{"compound": "Fe5Co", "space_group": "P-3m1", "method": "r2SCAN, with independent particles", "thin-film extinction coefficient (k) at λ = 193 nm": 1.61, "film n at 193 nm": 0.82}
{"compound": "AgCuZnSiTe4", "space_group": "I-4", "method": "HSE06", "V/N [Å3/atom]": 28.5}
{"compound": "(210)-oriented monoclinic Co2GeAs surface", "space_group": "No. 14", "system": "non-spin-polarized", "method": "PBEsol", "E_surf [J/m2]": 1.71}
{"compound": "monoclinic ZnLiBO3", "space_group": "No. 9", "method": "HSE06", "magnetic moment per atom [μ_B/atom]": 0.00}
{"compound": "orthorhombic Y5Ge6", "space_group": "No. 65", "method": "r²SCAN", "formation energy per atom [eV atom⁻¹]": -0.86}
{"compound": "orthorhombic SnO2", "space_group": "No. 43", "method": "HSE06", "computed band gap Eg [eV]": 3.79, "experiment": "SnO2 (tetragonal, P42/mnm): band gap 3.6 eV"}
{"compound": "orthorhombic Bi3Ca5O", "space_group": "No. 63", "method": "HSE06", "D_calc [g/cm³]": 5.52, "decomposition energy (negative if stable) [meV atom⁻¹]": 124}
{"compound": "orthorhombic AlZr2Si2", "space_group": "No. 71", "method": "r²SCAN", "magnetic moment per atom [μ_B/atom]": 0.00}
{"compound": "tetragonal Cu3SbSe4", "space_group": "No. 121", "method": "r²SCAN", "D_calc [g/cm³]": 5.77, "decomposition energy (negative if stable) [meV atom⁻¹]": -6, "cohesive energy [eV atom⁻¹]": 3.28, "DOS at EF [per eV per atom]": 0.25, "experiment": "density 6 g/cm³ (298 K, pycnometric)"}
{"compound": "monoclinic Ga3AgAs2Se2", "space_group": "No. 5", "method": "r²SCAN", "magnetic moment per atom [μ_B/atom]": 0.00}
{"compound": "tetragonal Cu4RbSe3", "space_group": "No. 123", "method": "PBEsol", "formation energy per atom [eV atom⁻¹]": -0.35}
{"compound": "monoclinic BiRhSr", "space_group": "No. 14", "method": "G0W0 from r2SCAN", "G0W0 electron lifetime at 2 eV [fs]": 8.0, "electron IMFP at 2 eV (G0W0) [nm]": 2.4, "electron IMFP at 5 eV (G0W0) [nm]": 0.7, "inelastic lifetime τ of 2 eV holes in the G0W0 approximation [fs]": 4.9, "inelastic scattering length of holes at 2 eV in the G0W0 approximation [nm]": 0.5}
{"compound": "tetragonal SnBeAg2Te4", "space_group": "No. 82", "system": "wavelength: 850, thickness: 800, diameter: 10, bias: 2.8, gap: HSE06, bands: hse06, electron mobility: 1100", "method": "AMSET (on HSE06's bands)", "remark": "with an input set by hand", "photodiode hole mobility μh [cm²/(V s)]": 131.1}
{"compound": "tetragonal BeAg2GeSe4", "space_group": "No. 82", "method": "r²SCAN", "computed Eg (direct) [eV]": 1.11}
{"compound": "hexagonal ZnCsP", "space_group": "No. 194", "method": "r²SCAN", "magnetic moment per atom [μ_B/atom]": 0.00}
{"compound": "orthorhombic Y4BTe3", "space_group": "No. 65", "method": "r2SCAN, with independent particles", "thin-film extinction coefficient (k) at λ = 365 nm": 1.13, "film n at 365 nm": 2.84}